- Ba2Zn2O2SeTe (#156), (11-20) surface, film 4.2 angstroms in thickness: GGA-PBEsol ionization potential 4.40 eV